Computed values

DFT-r2SCAN run on tetragonal MgSr8Ba2 (P4/mmm, No. 123) finished: mean atoms-in-molecules (AIM) charge on Ba = 0.46 e, mean atoms-in-molecules (AIM) charge on Sr = 0.17 e, mean atoms-in-molecules (AIM) charge on Mg = -2.31 e
DFT-r2SCAN run on orthorhombic Cu3BaO4 (Cmmm, No. 65) finished: mean atoms-in-molecules (AIM) charge on Ba = 1.59 e, mean atoms-in-molecules (AIM) charge on Cu = 1.07 e, mean atoms-in-molecules (AIM) charge on O = -1.20 e
DFT-r2SCAN run on V3Rh4Ge (P21) finished: mean atoms-in-molecules (AIM) charge on V = 1.13 e, mean atoms-in-molecules (AIM) charge on Rh = -0.87 e, mean atoms-in-molecules (AIM) charge on Ge = 0.10 e
DFT-r2SCAN run on rhombohedral Al8Hf3Sc (R3m, No. 160) finished: mean atoms-in-molecules (AIM) charge on Sc = 1.37 e, mean atoms-in-molecules (AIM) charge on Hf = 0.86 e, mean atoms-in-molecules (AIM) charge on Al = -0.49 e
r2SCAN+U run on rhombohedral Ni3O8 (R-3, No. 148) finished: mean atoms-in-molecules (AIM) charge on Ni = 1.38 e, mean atoms-in-molecules (AIM) charge on O = -0.52 e
DFT-r2SCAN run on orthorhombic ScCmO3 (Pnma, No. 62) finished: mean atoms-in-molecules (AIM) charge on Sc = 2.07 e, ⟨q_Bader⟩(Cm) = 2.09 e, mean atoms-in-molecules (AIM) charge on O = -1.39 e
DFT-r2SCAN run on LaMnSe3 (Pnma) finished: mean atoms-in-molecules (AIM) charge on La = 1.84 e, mean atoms-in-molecules (AIM) charge on Mn = 1.18 e, mean atoms-in-molecules (AIM) charge on Se = -1.01 e
DFT-r2SCAN run on monoclinic LiGe2O6As (C2/c, No. 15) finished: mean atoms-in-molecules (AIM) charge on Li = 0.91 e, mean atoms-in-molecules (AIM) charge on Ge = 2.50 e, mean atoms-in-molecules (AIM) charge on As = 1.83 e, mean atoms-in-molecules (AIM) charge on O = -1.29 e
r2SCAN+rVV10 run on orthorhombic Hg3TeCl4 (Pbca, No. 61) finished: mean atoms-in-molecules (AIM) charge on Hg = 0.62 e, mean atoms-in-molecules (AIM) charge on Te = 0.28 e, mean atoms-in-molecules (AIM) charge on Cl = -0.54 e
DFT-r2SCAN run on orthorhombic Cu3Pd2La (Cmmm, No. 65) finished: mean atoms-in-molecules (AIM) charge on La = 1.60 e, mean atoms-in-molecules (AIM) charge on Pd = -0.63 e, mean atoms-in-molecules (AIM) charge on Cu = -0.11 e
DFT-r2SCAN run on rhombohedral Rh9CrWV (R3m, No. 160) finished: mean atoms-in-molecules (AIM) charge on V = 1.30 e, mean atoms-in-molecules (AIM) charge on W = 1.10 e, mean atoms-in-molecules (AIM) charge on Cr = 1.01 e, mean atoms-in-molecules (AIM) charge on Rh = -0.38 e
DFT-r2SCAN run on orthorhombic GaInCa2S5 (Cmc21, No. 36) finished: mean atoms-in-molecules (AIM) charge on Ca = 1.56 e, mean atoms-in-molecules (AIM) charge on In = 1.42 e, mean atoms-in-molecules (AIM) charge on Ga = 1.30 e, mean atoms-in-molecules (AIM) charge on S = -1.17 e